Calculations on Zn4Ta2O9 (P-3c1) with HSE06 hybrid DFT yield a calculated E_gap of 4.8 eV.

Calculations on the magnesium zinc telluride Mg3ZnTe4 (P-43m, No. 215) with evGW0 yield a calculated E_gap of 3.6 eV.

Calculations on Sr3Ga3N5 (P-1) with HSE06 hybrid DFT yield a calculated E_gap of 2.5 eV.

Calculations on CaTi2SnO6 (Pmc21) with HSE06 hybrid DFT yield a calculated E_gap of 2.4 eV.